We ran HSE06 on r2SCAN+rVV10 geometries on an unsupported 6-cation-layer (100) slab cleaved from ferroelectric o-Hf0.5Zr0.5O2 (Pca21) (c-axis polarization, alternating hafnium and zirconium planes, H2O uptake of 1 per 26 Å² per side) (remark: not checked against measurements; sensitive to the arrangement of H; the k-mesh can miss a band edge) and found that its electron affinity (from the bulk band edge, polarization's positive face) is 2.22 eV and its electron affinity (from the bulk band edge, polarization's negative face) is 2.43 eV.
When an unsupported 12-cation-layer (011) slab cleaved from ferroelectric o-HfO2 (Pca21) (P ∥ c, 1×2 cell, 1 O²⁻ moved (P− face → P+ face) per 74 Å²) is calculated with r2SCAN+rVV10 (remark: not checked against measurements; the k-mesh can miss a band edge), the electron affinity (from the bulk band edge, polarization's positive face) is 1.44 eV and the electron affinity (from the bulk band edge, polarization's negative face) is 1.46 eV.